Simulation summary

Q: What does SevenNet-l3i5 (machine-learned potential) give for CaSnC2O6 (R-3)?
A: The C44 is 22.23 GPa, the ν_VRH is 0.343, the longitudinal sound velocity vl (polycrystalline) is 5.184 km/s, the isotropic aggregate VS is 2.536 km/s and the Debye temperature from elastic constants is 354.8 K.

Q: What does MS2 give for wurtzite HgSe?
A: The formation energy per atom is -0.20 eV/atom.
Measurements on HgSe (sphalerite, F-43m) find a formation enthalpy of -58.6 kJ/mol.